Calculated properties

crystal; symmetry; case; theory; remark; result; experiment
Ca6As2I3Br3; P-4m2; -; PBEsol; -; formation energy -1.7 eV atom⁻¹; -
MgZrRuGa(110) slab; F-43m; 6.8 Å film; PET-OMAD-S (machine-learned potential); -; surface formation energy 1.5 J m⁻²; -
Fe7Co; Im-3m; Ni_Co, 1 in 4; TPSS; -; "near-Fermi-level density of states (DOS, window half-width ≈ 0.4 eV) 0.797 states/eV per atom; spin polarization ratio near the Fermi energy 11.58 %; M_tot per cell 71.68 Bohr magnetons; largest local spin magnetic moment μ_spin 2.413 Bohr magnetons"; -
CoCu; Pmmn; -; PBEsol; -; "a 2.481 Å; lattice constant b 3.489 Å; lattice parameter c 5.008 Å; mass per unit volume 9.382 g/cc; mean NN distance 2.423 Å; minimum nearest-neighbour distance 2.406 Å"; -
NiAl5; P2/m; -; PET-OMat-S (machine-learned potential); -; lowest optical-branch frequency at the BZ center (negative for an imaginary mode) 93.28 cm-1; -
GaAl2P3(11-20) slab; P3m1; 9.6 Å film; LDA; -; calculated Eg^dir 1.087 eV; -
TiTaSi4; Amm2; -; PBEsol; -; "a 3.574 Å; lattice constant b 3.528 Å; lattice parameter c 13.55 Å; mass per unit volume 6.630 g/cc; mean NN distance 2.503 Å; minimum nearest-neighbour distance 2.410 Å"; -
Ga2Al2P3As; Pmm2; -; PBE; -; V/N 22 Å3/atom; -
RuCoAl2(110) slab; P4/mmm; 4.1 Å film; PBE; -; near-Fermi-level density of states (DOS, window half-width ≈ 0.2 eV) 1.427 states/eV per atom; -
ZnHg3S2Te2; P3m1; -; SevenNet-0 (machine-learned potential); -; "G_VRH 9.59 GPa; Hill Young's modulus EH 26.63 GPa; elastic stiffness constant C11 51.44 GPa; elastic stiffness constant C12 33.62 GPa; elastic stiffness constant C13 31.15 GPa; elastic stiffness constant C33 66.00 GPa"; -
Al4TaNb3O16; Immm; V_Al^{0} (site 1 of 2), 24-atom cell, from the pure elements; LAK; doubtful: it includes the strain energy of another functional's geometry; E_form 13.0 eV; -
GaAl2(100) slab; C2/m; 7.0 Å film; SevenNet-l3i5 (machine-learned potential); -; surface formation energy 0.4 J m⁻²; -
WCr2Si6(001) slab; C222; 19.2 Å film; PBEsol; doubtful; "mean NN distance 2.444 Å; geometric slab thickness excluding atomic radii 17.29 Å; minimum nearest-neighbour distance 2.342 Å"; -
Ti3B2Si; P63/mmc; N_B, 25% N; SCAN; -; near-Fermi-level density of states (DOS, window half-width ≈ 0.4 eV) 0.436 states/eV per atom; -
CoNi3Si8; Pmmm; Sb_Si (next to 1 Co and 3 Ni), 1 in 16; LDA; doubtful: it includes the strain energy of another functional's geometry; substitution energy 2.3 eV; -
Pt3PdGe2Si2; Pm; Ga substituting for Ge (site 2 of 2), 25% Ga; LDA (VWN); -; near-Fermi-level density of states (DOS, window half-width ≈ 0.4 eV) 0.249 states/eV per atom; -
Ge3Si7; C2; Sn_Ge (site 1 of 2), 1 in 9; r²SCAN; -; "calculated widest DOS gap near the Fermi level EF 0.804 eV; calculated HOMO-LUMO gap 0.804 eV"; Si0.70Ge0.30 (alloy, amorphous): optical gap = 1.5 eV (film, hydrogenated amorphous alloy)
Hf3Zr3C5N; P31m; -; PET-MAD-S 1.6 (machine-learned potential); -; "G_VRH 132.3 GPa; Hill Young's modulus EH 328.1 GPa; maximum zone-centre vibrational frequency of the computational cell 680.4 cm-1; ΔH_mix relative to HfZrN2 (P-6m2) and HfZrC2 (P-6m2) -1.118 meV/atom; isotropic Poisson ratio (VRH) 0.240; longitudinal wave velocity of the polycrystalline aggregate 6.321 km/s"; -
PtNiSi(110) slab; F-43m; 7.7 Å film; LDA; -; near-Fermi-level density of states (DOS, window half-width ≈ 0.2 eV) 0.527 states/eV per atom; -
Bi3SbS2Te4; Cm; ultrathin sheet, 1 layer; rVV10; doubtful; ionization energy 5.4 eV; -
NbTaO4; Cm; ultrathin sheet, 2 layers; LDA; -; cleaving energy 0.3 J m⁻²; -
ZrCl (zirconium(I) chloride); R-3m; -; LDA; -; mean carrier speed at the Fermi energy 2.514 10⁵ m/s; -
MoGeSi(110) slab; I4mm; 11.4 Å film; PBE; -; near-Fermi-level density of states (DOS, window half-width ≈ 0.2 eV) 0.516 states/eV per atom; -
Al2InGa3As4N2; Cm; -; PBEsol; -; "mass per unit volume 5.211 g/cc; mean NN distance 2.129 Å; a 6.482 Å; lattice constant b 11.24 Å; lattice parameter c 6.177 Å; angle β between the conventional lattice vectors a and c 91.28 °"; -
As2Se3 (arsenic(III) selenide); -; ultrathin sheet; PBEsol; -; conduction band minimum below the vacuum level 3.8 eV; -
In8SbP3As4; R3m; -; PBEsol; -; "mass per unit volume 5.328 g/cc; mean NN distance 2.597 Å; a 8.583 Å; lattice parameter c 21.00 Å; average bond length from P to its 4 closest atoms 2.581 Å; average bond length from Sb to its 4 closest atoms 2.742 Å"; -
fct iron platinum(110) slab; -; 11.4 Å film; PBEsol; -; net magnetization 1.7 μB/atom; -
MgHgSeTe; R3m; F_i^{0}, 28-atom cell, from the pure elements; r²SCAN; doubtful: it includes the strain energy of another functional's geometry; E_form -3.6 eV; -
CdHgZnS3; P3m1; (11-20) surface, 8.0 Å film; MACE-MPA-0 (machine-learned potential); -; surface formation energy 0.2 J m⁻²; -
Hf4AgIn; C2/m; -; PET-OMAD-S (machine-learned potential); -; B0 105 GPa; -
AlCu(11-20) slab; R-3m; 5.5 Å film; LDA; doubtful: it includes the strain energy of another functional's geometry; surface formation energy 1.6 J m⁻²; -
Fe; -; (001) film, about 14 Å thick, with Co for the outermost Fe; PBEsol; doubtful; net magnetization 0.9 μB/atom; -